Calculated properties

formula; space group; case; theory; remark; result
baddeleyite-type HfO₂; -; Fe-for-Hf substitution, charge -2, spin 2, about C1 symmetry, nucleus: O with 3 Hf at 2.11 to 2.19 Å and 1 Fe at 2.23 Å, 2.23 Å from the atom with the most spin, mean of 2 alike; DD-PBE0 on HSE06 geometries; -; "a_iso(¹⁷O) -7.26 MHz; oxygen-17 anisotropic hyperfine constant b, defined by A∥ = a + 2b -1.37 MHz; nuclear quadrupole coupling constant of ¹⁷O -0.64 MHz; site spin magnetisation (Voronoi-cell integration) 0.028 electrons"
α-Al2O3; R-3c; F on O's site next to a vacancy of Al, charge -1, spin 1/2, about C1 symmetry, nucleus: O with 3 Al at 1.76 to 1.84 Å, 3.13 Å from the atom with the most spin; PBEsol on HSE06 geometries; -; "a_iso(¹⁷O) -8.36 MHz; oxygen-17 anisotropic hyperfine constant b, defined by A∥ = a + 2b -13.8 MHz; nuclear quadrupole coupling constant of ¹⁷O 0.95 MHz; site spin magnetisation (Voronoi-cell integration) 0.090 electrons"
β-Ga₂O₃; -; vacant O site, charge +1, spin 1/2, on the O site with 3 Ga at a mean 1.91 Å, about Cs symmetry, nucleus: O with 3 Ga at 1.83 to 1.96 Å, 3.23 Å from the atom with the most spin, mean of 2 alike; DD-PBE0 on HSE06 geometries; this charge is never the stable one; "a_iso(¹⁷O) -12.3 MHz; oxygen-17 anisotropic hyperfine constant b, defined by A∥ = a + 2b -1.90 MHz; nuclear quadrupole coupling constant of ¹⁷O 4.82 MHz; site spin magnetisation (Voronoi-cell integration) 0.022 electrons"
MgO; #225; B-for-Mg substitution, charge 0, spin 1/2, about C3v symmetry, nucleus: O with 6 Mg at 2.04 to 2.13 Å, 4.18 Å from the atom with the most spin, mean of 6 alike; HSE06 hybrid DFT; -; "a_iso(¹⁷O) -5.22 MHz; oxygen-17 anisotropic hyperfine constant b, defined by A∥ = a + 2b -0.33 MHz; nuclear quadrupole coupling constant of ¹⁷O -0.23 MHz; quadrupole asymmetry parameter 0.22; site spin magnetisation (Voronoi-cell integration) 0.003 electrons; s contribution to the site's PAW-sphere spin magnetisation 0.001 electrons"
low quartz (SiO₂); -; defect pair of a Ge-for-Si substitution and a N-for-O substitution, charge +1, spin 1, about C1 symmetry, nucleus: O with 1 Si at 1.63 Å and 1 Ge at 1.70 Å, 2.89 Å from the atom with the most spin; DD-PBE0 on HSE06 geometries; -; "a_iso(¹⁷O) -0.06 MHz; oxygen-17 anisotropic hyperfine constant b, defined by A∥ = a + 2b -1.61 MHz; nuclear quadrupole coupling constant of ¹⁷O -7.27 MHz; site spin magnetisation (Voronoi-cell integration) 0.015 electrons"
B4 ZnO; -; Au-for-Zn substitution, charge 0, spin 1/2, about Cs symmetry, nucleus: O with 4 Zn at 1.97 to 2.00 Å, 5.31 Å from the atom with the most spin; HSE06 hybrid DFT; rough, as it's sensitive to the k-mesh; "a_iso(¹⁷O) -3.35 MHz; oxygen-17 anisotropic hyperfine constant b, defined by A∥ = a + 2b -1.36 MHz"
alpha-quartz GeO₂; #152; F-for-O substitution, charge 0, spin 1/2, about C1 symmetry, nucleus: O with 2 Ge at 1.74 to 1.78 Å, 1.78 Å from the atom with the most spin; PBEsol on HSE06 geometries; this charge is never the stable one; "a_iso(¹⁷O) -55.4 MHz; oxygen-17 anisotropic hyperfine constant b, defined by A∥ = a + 2b -18.6 MHz; nuclear quadrupole coupling constant of ¹⁷O -6.75 MHz; site spin magnetisation (Voronoi-cell integration) 0.114 electrons"
InGaZnO₄; #10; Ag-for-Ga substitution, Ga and Zn ordered in rows, charge -1, spin 1/2, about Cs symmetry, nucleus: O with 1 Ga at 1.90 Å, 2 Zn at 2.02 Å and 1 Ag at 2.15 Å, 2.15 Å from the atom with the most spin; HSE06 hybrid DFT; -; "a_iso(¹⁷O) -55.5 MHz; oxygen-17 anisotropic hyperfine constant b, defined by A∥ = a + 2b -28.7 MHz; site spin magnetisation (Voronoi-cell integration) 0.169 electrons; s contribution to the site's PAW-sphere spin magnetisation 0.008 electrons; atomic p spin population ρp (PAW sphere) 0.146 electrons"
monoclinic ZrO₂; -; vacant Zr site, charge -1, spin 1/2, about C1 symmetry, nucleus: O with 1 O at 1.31 Å and 2 Zr at 2.20 to 2.39 Å, 1.31 Å from the atom with the most spin; HSE06 hybrid DFT; the state is in doubt; "a_iso(¹⁷O) -32.9 MHz; oxygen-17 anisotropic hyperfine constant b, defined by A∥ = a + 2b -57.5 MHz; nuclear quadrupole coupling constant of ¹⁷O -13.9 MHz; quadrupole asymmetry parameter 0.59; site spin magnetisation (Voronoi-cell integration) 0.322 electrons; s contribution to the site's PAW-sphere spin magnetisation 0.006 electrons"
β-Si₃N₄; -; defect pair of a B-for-Si substitution and an O-for-N substitution, charge -1, spin 1/2, on the N site with 3 Si at a mean 1.74 Å, about C1 symmetry, nucleus: O with 2 Si at 1.63 to 1.64 Å, part of the defect, 2.71 Å from the atom with the most spin; HSE06 hybrid DFT; this charge is never the stable one; "a_iso(¹⁷O) -7.46 MHz; oxygen-17 anisotropic hyperfine constant b, defined by A∥ = a + 2b -0.52 MHz; nuclear quadrupole coupling constant of ¹⁷O -5.33 MHz; quadrupole asymmetry parameter 0.17; site spin magnetisation (Voronoi-cell integration) 0.007 electrons; s contribution to the site's PAW-sphere spin magnetisation 0.001 electrons"
bixbyite In₂O₃; #206; defect pair of a Ge-for-In substitution and a F interstitial, charge +1, spin 1/2, on the In site with 6 O at a mean 2.18 Å, about C1 symmetry, nucleus: O with 1 Ge at 2.00 Å and 3 In at 2.21 to 2.28 Å, 2.38 Å from the atom with the most spin; HSE06 hybrid DFT; a lower, rearranged state exists; "a_iso(¹⁷O) -27.3 MHz; oxygen-17 anisotropic hyperfine constant b, defined by A∥ = a + 2b -23.1 MHz; nuclear quadrupole coupling constant of ¹⁷O -2.91 MHz; quadrupole asymmetry parameter 0.36; site spin magnetisation (Voronoi-cell integration) 0.132 electrons; s contribution to the site's PAW-sphere spin magnetisation 0.004 electrons"